Computed values

## Nd(OH)2F (P21/m)
r2SCAN+rVV10 results
bulk modulus: 73 GPa

## TlIn2P3S12 (C2)
r2SCAN+rVV10 results
bulk modulus: 26 GPa

## Zr2Tc2C3 (zirconium technetium carbide) (C2/m)
GGA-PBEsol results
bulk modulus: 236 GPa

## Li2CaSi4S4 (P-3m1)
r2SCAN+rVV10 results
bulk modulus: 60 GPa

## Mg4Ti2Ta3N9 (C2/m)
r²SCAN results
bulk modulus: 230 GPa

## TiVCrAl (F-43m)
r²SCAN results
bulk modulus: 121 GPa

## Ta2WSb (tantalum tungsten antimonide) (P42/mmc)
r2SCAN+rVV10 results
bulk modulus: 226 GPa

## LiGa3Sb2S2 (P-4m2)
r²SCAN results
bulk modulus: 47 GPa

## BeNiO3 (beryllium nickel oxide) (P63/mmc)
r2SCAN+U results
bulk modulus: 87 GPa

## Ga2Al3SI9 (P-1)
r²SCAN results
bulk modulus: 7 GPa

## GeAsPo3 (P21/m)
r²SCAN results
bulk modulus: 26 GPa

## La3Rh6Sb5 (lanthanum rhodium antimonide) (Pmmn)
r²SCAN results
bulk modulus: 106 GPa

## Ta7W2ReSb2 (tantalum tungsten rhenium antimonide) (P-4m2)
r2SCAN+rVV10 results
bulk modulus: 231 GPa

## Ge2SeS (Pmc21)
r2SCAN+rVV10 results
bulk modulus: 30 GPa

## Pb3Re3O11 (lead rhenium oxide) (Pn-3)
r²SCAN results
bulk modulus: 134 GPa

## Mn3AsN (P-4m2)
r²SCAN results
bulk modulus: 93 GPa

## W3B2 (tungsten boride) (C2/m)
r²SCAN results
bulk modulus: 324 GPa

## CsPrCoS3 (cesium praseodymium cobalt sulfide) (Cmcm)
r2SCAN+rVV10 results
bulk modulus: 30 GPa

## InGaP2 (Pna21)
r²SCAN results
bulk modulus: 77 GPa

## Si6As8Se3 (P31m)
r2SCAN+D4 results
bulk modulus: 26 GPa

## CaLaY2Te4 (calcium lanthanum yttrium telluride) (P4/mmm)
r2SCAN+rVV10 results
bulk modulus: 59 GPa

## ZrNb2 (Fd-3m)
r2SCAN+D4 results
bulk modulus: 143 GPa

## Sc3SiSe2 (Immm)
GGA-PBEsol results
bulk modulus: 87 GPa

## LiSb3Te2 (P-3m1)
GGA-PBEsol results
bulk modulus: 41 GPa